Calculated properties

Crystal, Symmetry, Case, Theory, Remark, Result
delta-WN, P-6m2, +4.5% shear strain between [0001] and [1-100], HSE03, -, density of states within about 0.2 eV of the Fermi energy 0.462 states/eV per atom; mean carrier speed at the Fermi energy 7.580 10⁵ m/s; ΔE vs. the undeformed cell 8.754 meV/atom; τ 5.908 GPa
MoCo₄Cu, I422, -, BEEF-vdW, doubtful, volume per atom 13 Å^3/atom